NaGaAs (space group C2/m) | PBEsol (remark: without LO-TO splitting) | top zone-centre optical mode: 257 cm⁻¹
D022 VNi3 (space group I4/mmm), -1.5% (001) biaxial strain | r²SCAN | εzz (z normal to the (001) plane): 1.651 %